Simulation summary

r2SCAN+D4 gives Cu a formation energy of 0.00 eV per atom.

r²SCAN predicts that the (100) facet of Cu2ZnSnSeS3 [P1] has a surface energy of 0.48 J/m².